First-principles data

Compound, System, Functional, Remark, Segregation energy from its most stable site in bulk Cu (negative if bound) (mean per solute atom) [eV]
Cl at the asymmetric 52.2° grain boundary (3 -4 0)/(2 -11 10) (Σ75) in fcc Cu, "lowest-energy configuration found, 4.17 solute atoms/nm²", PBEsol, not checked against measurements; the solute changed the boundary's structure, -1.73